* Si2Sb2Te (P-3): r2SCAN+rVV10 calculated band gap 0.0 eV
* Mn2WO7 (P21/c): r2SCAN+U+rVV10 largest atomic moment 2.54 μB, magnetisation 0.00 T, lead of parallel spins over the best other order -10 meV per magnetic atom
* VPO5 (C2/c): r²SCAN density 3.50 g/cm³, energy above competing phases 290 meV/atom, cohesive energy 5.32 eV/atom
* WCu2O6 (P42/mnm): r²SCAN largest atomic moment 0.96 μB, magnetisation 0.00 T, lead of parallel spins over the best other order -105 meV per magnetic atom
* Mg3MoN4 (P-62m): r²SCAN shear modulus 105 GPa, Young's modulus 258 GPa
* FeNiFr2O4 (R-3): r2SCAN+U largest atomic moment 3.62 μB, magnetisation 0.00 T, lead of parallel spins over the best other order -388 meV per magnetic atom
* Sc8Ti10N21 (C2/m), double counting: fixed, bands: r2scan, kelvin: 600: r2SCAN+DMFT at 600 K with a fixed double counting, paramagnetic paramagnet's gap by DMFT 0.0 eV, mass enhancement by DMFT 1.09, electronic heat capacity coefficient γ by DMFT, per formula unit 12.0 mJ/(mol K²), paramagnet's largest lasting local moment along one axis by DMFT 0.07 μB, largest instantaneous local moment along one axis by DMFT 1.34 μB
* CoCu2SbO5 (C2/m): r2SCAN+U+rVV10 density 5.97 g/cm³, energy above competing phases 108 meV/atom
* MnTiSc3P5 (P4/nmm): r2SCAN+rVV10 formation energy -1.2 eV/atom
* ordered Ba0.5Sr0.5La2Re4O12 (Pm): HSE density 8.93 g/cm³, energy above competing phases 95 meV/atom
* (201) Sn7GaV14Nb10H2 surface (Cmmm): GGA-PBEsol surface energy 2.0 J/m2
* NbAlO4 (I41md): r²SCAN formation energy -3.0 eV/atom
* InGaSe2 (R3m), light: sun, lifetime: 1, gap: HSE06, bands: semilocal: HSE06, with r2SCAN's spin-orbit correction calculated band gap in the cell 1.24 eV
* (100) Ti3Cu4O8 surface (P2/m): r²SCAN (remark: perhaps lowered by a distortion) surface energy 0.6 J/m2
* NaSbBrF3 (R32): HSE calculated least direct gap 4.94 eV
* Ag5SbPON (P21): r2SCAN+rVV10 volume 17 Å³/atom
* GaAg3I6 (C2): r²SCAN shear modulus 5 GPa, Young's modulus 12 GPa
* GaV2Nb (Fm-3m): r²SCAN volume 15 Å³/atom
* Mn3TiC (P4/nmm): r²SCAN shear modulus 101 GPa, Young's modulus 232 GPa
* AlCo3Fe2 (Cmmm): r²SCAN largest atomic moment 3.02 μB, magnetisation 1.70 T, size of the spin polarisation at Fermi level 97 %, lead of parallel spins over the best other order 178 meV per magnetic atom
* Cs35Au36 (Pmm2), (001) surface: r²SCAN surface energy 0.1 J/m2
* BiSc2O5 (Cc): r2SCAN+rVV10 formation energy -2.8 eV/atom
* NbSn7S12 (Pm), double counting: fixed, bands: r2scan, kelvin: 600: r2SCAN+DMFT at 600 K with a fixed double counting magnetic ions' share of the states at the poorer edge of the gap by DMFT, taken as 0 if there is no gap or a wide band sets it 0.00 %
* NiHf2O6 (P21/c): r2SCAN+U largest atomic moment 0.76 μB, magnetisation 0.00 T, size of the spin polarisation at Fermi level 100 %, lead of parallel spins over the best other order 21 meV per magnetic atom
* Rh2As (P4/nmm): r²SCAN volume 15 Å³/atom
* TiPdO2 (Cmcm): r2SCAN+U (remark: the magnetic order is undecided) magnetic moment 0.1 μB/atom
* Zn2SnO6C (P21/m): r2SCAN+rVV10 volume 12 Å³/atom
* Al2RuSi (R3m): r²SCAN magnetic moment 0.0 μB/atom
* (110) Pd11NiLa3Ca surface (Fmm2), spin-paired calculation: r²SCAN surface energy 1.2 J/m2
* Mo4C (P21/c): r²SCAN magnetic moment 0.0 μB/atom
* Fe2GeO5 (Ima2): HSE largest atomic moment 3.72 μB, magnetisation 0.00 T, lead of parallel spins over the best other order -258 meV per magnetic atom
* SnBa2O3 (P-3): r²SCAN density 5.82 g/cm³, energy above competing phases 25 meV/atom, cohesive energy 5.07 eV/atom